formula	theory	remark	log₁₀ of the rate coefficient in cm³ molecule⁻¹ s⁻¹ at 100 °C in the high-pressure limit	log₁₀ of the rate coefficient in cm³ molecule⁻¹ s⁻¹ at 200 °C in the high-pressure limit	log₁₀ of the rate coefficient in cm³ molecule⁻¹ s⁻¹ at 300 °C in the high-pressure limit	log₁₀ of the rate coefficient in cm³ molecule⁻¹ s⁻¹ at 400 °C in the high-pressure limit
the gas-phase abstraction Al(N(CH3)2)3 + NH2 → Al(CH3NCH2)(N(CH3)2)2 + NH3	transition-state theory with Eckart tunneling on r²SCAN-D4//ωB97X-D3(BJ)	in ωB97M-V at 300 °C it's limited by collisions, so only an upper bound; overstated, as the saddle lies below the reactants	-9.2	-9.2	-9.1	-9.1
the gas-phase ligand exchange MoO2F2 + SiH2I2 → MoO2FI + SiH2FI	transition-state theory with Eckart tunneling on PBE0-D3(BJ)//ωB97X-D3(BJ)	not checked against measurements	-20.9	-19.7	-18.9	-18.3